{"compound": "clean α-Al2O3(0001) slab", "system": "surface Al atom (bonded to 3 O, and to O of the adsorbate; 0.4 Å above the adsorbate-free surface's top heavy atom) beside reacted HCOOH (split into CHO2 (on Al) and H (on O)), coverage 0.73 per nm²", "method": "r2SCAN+rVV10", "remark": "other products may be lower", "shortest Al–O bond length [Å]": 1.73, "maximum Al–O bond length [Å]": 1.75, "surface–adsorbate Al–O bond length [Å]": 1.80}